With TASK, we obtain for BaMg2P2 (space group #164) a theoretical energy difference ΔE_g between the smallest direct and fundamental band gaps in TASK of 0.66 eV.
Calculations on PtSiSr(210) surface (space group #198) with DFT (r2SCAN) yield a work function φ of 3.52 eV.
Calculations on CdCu2GeS3Te (space group #8) with Boltzmann equation in r²SCAN yield a fraction of the phonon thermal conductivity carried by interband tunneling at room temperature (r2SCAN BTE) of 2.66 %, a r2SCAN Boltzmann-transport lattice thermal conductivity anisotropy (highest/lowest direction) at room temperature of 1.17, a κ_lat along the lowest-conductivity axis (T = 300 K, BTE, r²SCAN) of 3.19 W/m·K, a r2SCAN average phonon linewidth-to-frequency ratio at room temperature of 2.8 % and a BTE-calculated mean phonon thermal conductivity κ_ph at room temperature using the r²SCAN functional of 3.52 W/m·K.
Calculations on HfO4V (space group #13) with r²SCAN+U yield a frequency of the softest optical mode at the Brillouin-zone center of 116 cm-1.
With DFT (r2SCAN), we obtain for SrSm2O4 (space group Fd-3m) (remark: without LO-TO splitting) a highest-frequency Γ mode without LO–TO splitting of 537 cm-1.
Calculations on Y3U2O10 (space group C2/m) with hybrid DFT (HSE06) yield a theoretical E_g (direct) of 1.79 eV and a theoretical E_gap with SO coupling of 1.59 eV.
With DFT (r2SCAN), we obtain for Ba5O12Pa3 (space group #189) (remark: the magnetic order is undecided) a net magnetization of 0.05 μ_B/atom.
With r²SCAN+rVV10, we obtain for SbSc5Te4(310) surface (space group #87) a surface energy per unit area of 0.61 J/m^2.
Calculations on Cl6Mn2Pb (space group #162) with r²SCAN+U+rVV10 yield a compression modulus of 41 GPa.
With r²SCAN+rVV10, we obtain for AsBBa3O3(10-12) surface (space group #194) a surface energy per unit area of 0.80 J/m^2.
Calculations on AgGaGe2Se6 (space group #9) with DFT (r2SCAN) yield a volume per atom of 27.3 Å³/atom.
With DFT (r2SCAN), we obtain for Al2LaPd2 (space group #129) an enthalpy of formation of -0.89 eV per atom.
Calculations on rock-salt CNb (space group #225) with DFT (r2SCAN) yield a superconducting gap variation across the Fermi surface (r2SCAN, SOC-corrected where applicable) of 28 %, an intrinsic London penetration depth from r²SCAN, with any correction for spin-orbit coupling of 36 nm, a r2SCAN superconducting coherence length in the clean limit, including any spin-orbit correction of 33 nm, a λ⟨ω²⟩ (r2SCAN, with any SOC correction) of 1353 meV² and an ω_ln of 24.8 meV.
Calculations on Sc2TiO5 (space group Cmcm) (temperature: 300) with Boltzmann equation in PET-MAD, on a structure that the potential relaxed and DFT didn't yield an average phonon thermal conductivity at room temperature from Boltzmann transport with an ML potential of 6.94 W/m·K, a largest eigenvalue of the κ_l tensor at room temperature (MLIP + BTE) of 8.68 W/m·K, a lowest directional lattice thermal conductivity at room temperature from the Boltzmann transport equation with a machine-learning interatomic potential of 6.01 W/m·K, an anisotropy factor κ_lat(max)/κ_lat(min) at room temperature from the BTE with MLIP force constants of 1.44, a Tr(κ_L)/3 of the isotope-pure crystal at room temperature from the phonon Boltzmann equation with an ML interatomic potential of 6.95 W/m·K and a MLIP-predicted mean relative line width of the phonon modes at room temperature from the Peierls-Boltzmann equation of 3.09 %.
Calculations on chalcopyrite As2MgSi (space group #122) with Boltzmann equation in r²SCAN+rVV10 yield a fraction of the phonon thermal conductivity carried by interband tunneling at room temperature (r2SCAN BTE) of 0.65 %, a r2SCAN Boltzmann-transport lattice thermal conductivity anisotropy (highest/lowest direction) at room temperature of 1.01, a κ_lat along the lowest-conductivity axis (T = 300 K, BTE, r²SCAN) of 19.69 W/m·K, an average phonon broadening relative to mode frequency at room temperature from the BTE with the r2SCAN functional of 0.54 % and an average lattice thermal conductivity at room temperature (r2SCAN+rVV10) of 19.8 W/m·K.
With r²SCAN+D4, we obtain for GeHfTe3 (space group #62) a shear modulus of 13 GPa and an elastic modulus of 32 GPa.